| formula | symmetry | functional | remark | result |
|---|---|---|---|---|
| BiCrO₄ | Cmmm | r²SCAN+U | - | electron effective mass m* 0.56 m_e |
| Sr₂RhPdZn | Imm2 | DFT-r2SCAN | - | number of 4d electrons per rhodium atom in filled states 9.0; occupied Rh 4d band center relative to the Fermi level -1.71 eV; number of 4d electrons per palladium atom in filled states 9.6; occupied Pd 4d band center relative to the Fermi level -2.89 eV; number of 3d electrons per zinc atom in filled states 10; occupied Zn 3d band center relative to the Fermi level -7.17 eV |
| Li₃MnAmN₃ | R3̄ | DFT-r2SCAN | - | net magnetic moment μ 0.0 μB/atom |
| BaPd₂Ga₂ | C2/c | DFT-r2SCAN | - | density of electronic states at ε_F 0.41 per eV per atom |
| Fe2CoSi | Pmmm | DFT-r2SCAN | - | interband ε_2 averaged over 800–2500 nm 33 |
| AgRh2Se4 | Fd-3m | DFT-r2SCAN | - | absorptive part of the interband relative permittivity at 0.5 eV 30; absorptive part of the interband relative permittivity at 0.75 eV 12; absorptive part of the interband relative permittivity at 1 eV 5.8; absorptive part of the interband relative permittivity at 1.25 eV 8.3; absorptive part of the interband relative permittivity at 1.5 eV 15; absorptive part of the interband relative permittivity at 2 eV 12 |
| AgBiO2 | C2/m | DFT-r2SCAN | - | non-SOC r2SCAN band gap 1.79 eV |
| Rb₂K₃TlF₆ | C2/m | r²SCAN shifted to the HSE06 gap | - | direct optical absorption onset E_onset at 1 μm⁻¹ 5.31 eV; calculated onset–gap separation (E_onset − E_gap) 0.01 eV; direct optical absorption onset E_onset at 10 μm⁻¹ 5.31 eV; direct absorption coefficient at 589 nm 0.00 per μm; photovoltaic efficiency limit of a 0.5 μm film from direct optical transitions 0.0 % |
| C₆H₆N₂O₂S | P2₁/c | r²SCAN+rVV10 shifted to the HSE06 gap | - | static refractive index n(0) 1.79; ε_∞ 3.20; n at 589 nm 1.84; Δn(λ → ∞) 0.187; 589 nm birefringence 0.203; V_d 23 |
| Mg12Zn6Ga | R-3 | DFT-r2SCAN | - | mean Bader effective charge Q_B of Mg 1.33 e; mean Bader effective charge Q_B of Zn -2.09 e; mean Bader effective charge Q_B of Ga -3.45 e |
| Y₂Co₂Si₂C | C2/m | DFT-r2SCAN | - | net magnetic moment μ 0.0 μB/atom |
| Mg₂Ga₂Al | P4/mbm | DFT-r2SCAN | - | width of the hyperbolic frequency range 0.00 eV; interband ε_2 averaged over 800–2500 nm 36 |
| Zr₆Sn₂P | P6̄2m | DFT-r2SCAN | - | 450 nm reflectance 42 %; 550 nm reflectance 49 %; 633 nm reflectance 59 %; 650 nm reflectance 60 % |
| pyrite-type palladium diarsenide | - | DFT-r2SCAN | metallic, and in good metals electrons carry most of the heat | Wiedemann–Franz estimate of κ_e at T = 300 K 29 W/(m K); bulk-to-shear modulus ratio 1.88; longitudinal acoustic velocity 5.19 km/s; transverse acoustic velocity 2.90 km/s; average sound velocity 3.23 km/s; characteristic Debye temperature Θ 365 K; κ_ph,min 0.88 W/(m K) |
| Sc₃CoNi₈ | R3m | DFT-r2SCAN | - | smallest nickel–nickel separation d_min 2.36 angstrom; closest Sc–Ni contact distance 2.67 angstrom; closest Co–Ni contact distance 2.73 angstrom |
| TiPtAl | P6₃/mmc | DFT-r2SCAN | - | density of states at the Fermi energy including spin-orbit interaction 0.36 per eV per atom; SOC-corrected cohesive energy 5.42 eV/atom |